VMo₂B₆ (No. 166) by r2SCAN meta-GGA (remark: doubtful: it includes the strain energy of another functional's geometry) -> alloy formation enthalpy from the P6/mmm parent compounds VB₂ and MoB₂ 8.533 meV per atom
V2MoB6 (R-3m) by PET-OMAD-S (machine-learned potential) (remark: doubtful: the cell and its end members may not have kept one structure) -> alloy formation enthalpy from the P6/mmm parent compounds VB₂ and MoB₂ 9.817 meV per atom